Calculated properties

r2SCAN+D3(BJ) run on NbMoReS6 (Cm) finished: mean interlayer spacing ⟨d⟩ = 6.164 Å
PBE+D3(BJ) run on InAlTe3 (Cm) finished: mean interlayer spacing ⟨d⟩ = 9.866 Å